Simulation summary

According to ωB97M-V/SMD//B3LYP-D4, the second transition state in the aqueous cleavage of the B-O bond of B(OH)2-OSi(OH)3 (a cluster model of borosilicate glass) by water (6 further explicit waters, in pure water, associative path; at this point: H transfer) has a B-O Wiberg bond order (bond to the leaving group) of 0.77, an intrinsic atomic orbital charge on the central B of 0.88 e and an intrinsic atomic orbital charge on the leaving O of -0.89 e.

According to ωB97M-V/SMD//B3LYP-D4, the first transition state in the aqueous cleavage of the B-O bond of B(OH)F-OSi(OH)3 (a cluster model of borosilicate glass) by HF2⁻ with NH4⁺ (3 further explicit waters, etchant at 1 mol/L, its parts already together, associative path; at this point: B-F forms) has a B-O Wiberg bond order (bond to the leaving group) of 0.91, an intrinsic atomic orbital charge on the central B of 1.00 e, an intrinsic atomic orbital charge on the leaving O of -0.89 e and a B-F Wiberg bond order (forming bond) of 0.25.

At the ωB97M-V/SMD//B3LYP-D4 level, the third transition state in the aqueous cleavage of the B-O bond of B(OH)2-OSi(OH)3 (a cluster model of borosilicate glass) by water (4 further explicit waters, in pure water, associative path; at this point: B-O breaks and 2 H transfers) shows a B-O Wiberg bond order (bond to the leaving group) of 0.55, an intrinsic atomic orbital charge on the central B of 0.90 e and an intrinsic atomic orbital charge on the leaving O of -0.85 e.

At the ωB97M-V/SMD//B3LYP-D4 level, the first transition state in the aqueous cleavage of the B-O bond of BF2-OSi(OH)3 (a cluster model of borosilicate glass) by two HF (3 further explicit waters, etchant at 1 mol/L, its parts already together, associative path; at this point: B-F forms and 3 H transfers) shows a B-O Wiberg bond order (bond to the leaving group) of 0.99, an intrinsic atomic orbital charge on the central B of 1.11 e, an intrinsic atomic orbital charge on the leaving O of -0.88 e and a B-F Wiberg bond order (forming bond) of 0.15.